HSE06 run on anticotunnite Mg2Si, (010) surface, 4.2 Å film finished: electron affinity = 2.94 eV
LDA run on Ga5PSb4 [Imm2, #44], (100) surface, 8.5 Å film finished: electron affinity = 4.22 eV
PBE0@PBE run on Ge6TeSe5 [Cm, #8], (010) surface, 11.9 Å film finished: electron affinity = 3.67 eV
r2SCAN run on CaMoO4 [I41/amd], (110) surface, 10.4 Å film finished: electron affinity = 3.89 eV
HSE06 run on HgBiAs [P3m1], (11-20) surface, 4.1 Å film (remark: doubtful: this k-mesh is coarse for a metal) finished: electron affinity = 3.99 eV
r²SCAN+D3(BJ)-ATM run on GeGaSbSe, 2D sheet (remark: doubtful) finished: electron affinity = 4.03 eV
PBEsol run on MgZn2Se3 [I-4m2, #119], (100) surface, 4.0 Å film finished: electron affinity = 3.45 eV
HISS+SOC run on Fr2VOF5 [I4mm, #107], (100) surface, 6.3 Å film finished: electron affinity = 3.59 eV
PBEsol+D3(BJ) run on Sr2ZnPAs, (100) film, about 14 Å thick (on the ordered crystal's own axes) finished: electron affinity = 2.64 eV
optB88-vdW run on HgZn2O3 [Fdd2, #43], (010) surface, 15.3 Å film finished: electron affinity = 4.71 eV
PBEsol run on FrYO2 [P63/mmc, #194], (11-20) surface, 5.3 Å film finished: electron affinity = 1.38 eV
PBEsol run on K2Ti2O5 [C2/m, #12], (010) surface, 3.8 Å film finished: electron affinity = 1.20 eV
PBEsol run on NbOBr2, In-on-Nb substitution (In_Nb) in a sheet, 1 in 8 finished: electron affinity = 4.95 eV
SOGGA run on ScBiO3 [Pnma], (100) surface, 5.8 Å film finished: electron affinity = 2.90 eV
HSE06 run on YAuO [P4/nmm], (100) surface, 9.5 Å film finished: electron affinity = 3.37 eV
LDA run on SnGe3 [I-42d], (110) surface, 10.4 Å film, hydrogen-capped finished: electron affinity = 4.04 eV
HSE12s run on NaTl2CrCl6 [P-3m1], (10-10) surface, 11.9 Å film finished: electron affinity = 3.40 eV
PBEsol+D3 run on Rb2CdO2 [Pbcn], (001) surface, 12.6 Å film finished: electron affinity = 1.32 eV
HSE06 run on MgS [P42/mnm, #136], (001) surface, 10.2 Å film finished: electron affinity = 2.58 eV
MS-PBEl run on YSc2N3 [P4/nmm], (100) surface, 9.8 Å film finished: electron affinity = 2.12 eV
HISS run on Lu2Zr2O7 [C2/m], (010) surface, 9.2 Å film finished: electron affinity = 1.99 eV
HSE06 run on Ga2SSeTe [Cm, #8], (010) surface, 5.8 Å film finished: electron affinity = 3.77 eV
rVV10 run on ScSb5Se3Te6 [Cm, #8], 2D sheet, 1 layer (remark: doubtful) finished: electron affinity = 4.59 eV
r2SCAN run on Ba2TiSe4 [I4/mmm, #139], (100) surface, 9.8 Å film finished: electron affinity = 4.02 eV
r2SCAN run on Rb2NaIrCl6 [P-3m1], (11-20) surface, 7.0 Å film finished: electron affinity = 3.12 eV
SOGGA run on In2ZrCl6 [C2/m, #12], (001) surface, 11.5 Å film finished: electron affinity = 4.13 eV
r2SCAN run on MgHg3ZnTe5 [R3m, #160], (11-20) surface, 4.5 Å film finished: electron affinity = 3.47 eV
TM run on WMoS2Te2 [Pm, #6], 2D sheet, 1 layer finished: electron affinity = 3.69 eV
HISS run on IrAlF6 [R-3, #148], (10-10) surface, 4.3 Å film finished: electron affinity = 5.26 eV
PBEsol run on WMoTe4, 2D sheet finished: electron affinity = 3.66 eV
PBEsol run on ZrSnSe4, 2D sheet finished: electron affinity = 5.46 eV
rVV10 run on Au2BrI [P42cm, #101], 2D sheet, 1 layer (remark: doubtful) finished: electron affinity = 3.34 eV